[rev-vdW-DF2] CH adsorbed on Ni/Si-terminated NiSi(111) precovered with 10.4 Si per nm², 1.16 nm² cell: total net Bader charge summed over the adsorbate atoms = -1.85 e, work function change upon adsorption, ΔΦ = -0.23 eV, wavenumber of the stiffest harmonic adsorbate mode = 2941 cm^-1